crystal & case & method & remark & segregation energy from the same sort of site in bulk CoSi2 (negative if bound) (most stable site) [eV] \\
\hline
B substituting for Si at the Σ3 (112)[1-10] symmetric tilt grain boundary in fluorite CoSi2 & solute coverage 0.96 atoms/nm² & PBEsol & not checked against measurements & -0.92 \\